Computed values

PBE+D3(BJ) gives a (1 1 0)-oriented surface of sinoite (Si2N2O) (14.2 Å thin film) an E_vac − E_CBM of 3.0 eV.
As measured, bulk GaP (F-43m) has a smallest direct gap of 2.78 eV (298 K, at zone centre). PBE+D3(BJ) predicts that GaP(1 1 0) surface (9.6 Å thin film) has a computed minimum direct energy gap of 1.673 eV.
GGA-PBE predicts that In substituting for Si in Sn3GeSi2N8 [C2] (1 in 4) has an a of 10.10 Å, a cell length b of 7.192 Å, a cell parameter along the c axis of 7.104 Å, an average distance from the impurity site to the 4 nearest atoms of 2.116 Å and a relative change in mean atomic volume of 4.958 %.
Experimentally, SiO2 (amorphous) has an ionisation energy of 9.4 eV. RPBE predicts that rutile-type SiO2(0 0 1) surface (6.7 Å thin film) has an E_vac − E_VBM of 6.7 eV.
GGA-PBE predicts that InSc3O6 [R3, rhombohedral] (remark: doubtful) has a hole eff. mass (directional harmonic avg.) of 2.191 m_0.
GGA-PBE gives the point defect Ba(Sr) in C15 SrPd2 (x_Ba = 25%) a near-Fermi-level density of states (DOS, window half-width ≈ 0.4 eV) of 0.410 states/eV per atom.
PET-OMat-S (machine-learned potential) predicts that LiAg2Cd(1 1 0) surface [Fm-3m, cubic] (6.9 Å thin film) has a surface energy γ of 0.6 J/m².
PBE0 gives BaPbTi2O6 [P4mm, tetragonal] a computed band gap of 3.9 eV.
r²SCAN predicts that SrPd2Ge2(1 0 0) surface [I4/mmm, tetragonal] (6.6 Å thin film) has a vacuum work function of 3.7 eV.
GGA-PBEsol gives the neutral point defect Vac(Ca) in CaPbF4 [R-3m, rhombohedral] (in-plane biaxial strain of -1%, (0001) orientation (pseudocubic {111}), 24-atom simulation cell) an average outward breathing displacement of the defect's nearest neighbours of 0.418 Å and a maximum displacement of a host atom from its unrelaxed position of 0.477 Å.
RPBE gives a sheet of HfZrTiSe6 [R3] (2 layers) (remark: doubtful) a near-Fermi-level density of states (DOS, window half-width ≈ 0.2 eV) of 0.097 states/eV per atom.
PET-OMAD-S (machine-learned potential) predicts that S substituting for Te (next to 3 Pt) in PtPdTe4 [P-3m1] (1 in 16) has an energy of substitution of 0.3 eV.
PBE+D3(BJ) gives a 2D sheet of ordered WSe1.5Te0.5 [C2/m, monoclinic] (1L) a hole eff. mass (directional harmonic avg.) of 0.475 m_0.
GGA-PBEsol gives Ta2NbC3 [P-3m1, trigonal] an a of 3.143 Å, a cell parameter along the c axis of 7.691 Å, a density ρ of 12.39 g/cm^3, an average nearest-neighbour interatomic distance of 2.216 Å and a minimum nearest-neighbour distance of 2.211 Å.
r²SCAN gives the point defect Si(Ge) in Ge (substitution level 1/32) an a of 5.665 Å, an average distance from the impurity site to the 4 nearest atoms of 2.412 Å and a relative change in mean atomic volume of -0.485 %.
DFT-LDA gives Ti2PtZn [P4mm, tetragonal] a near-Fermi-level density of states (DOS, window half-width ≈ 0.2 eV) of 0.642 states/eV per atom and a ⟨vF⟩ of 3.141 10⁵ m/s.